TiSi$_{2}$ (Fddd), point defect $\mathrm{Mg_{Ti}}$ by RPBE on r2SCAN geometries (remark: not checked against measurements) → dissolution energy of Mg with elemental bulk Mg and Ti as reference states 2.88 eV
amorphous SiBCN with 8% H (modelled as Si28B24N54C8H10), one N2 molecule, at one cell's lowest site, centred 3.09 Å from the nearest atom of the undisturbed glass, closest contact N to H 2.66 Å by PBE0-D3(BJ) on r2SCAN+rVV10 geometries (remark: not checked against measurements; the glass is a bond-switching model; bonds of the glass change; for the intact gas, which may also react with the glass; counted from a lower form of the glass) → gas insertion energy E$_{ins}$ (w.r.t. the free gas, negative for binding) -0.31 eV
NiAl (Pm$\bar{3}$m), point defect $\mathrm{Zr_{Al}}$, chemical-potential range limited by precipitation of the pure elements or by vacancies forming spontaneously, without other compounds as competing phases by PBEsol on r2SCAN geometries (remark: not checked against measurements) → dissolution energy of Zr from bulk Zr (Ni-rich) -0.29 eV, dissolution energy of Zr from bulk Zr (Al-rich) 0.83 eV
interstitial Mg in amorphous SiBCN containing 8% H, charge state 0, averaged over the lowest-energy site in each cell by DD-PBE0 on r2SCAN geometries (remark: not checked against measurements; the glass is a bond-switching model; the guest binds to a flaw of the glass in some cells) → solution energy relative to a free magnesium atom -4.49 eV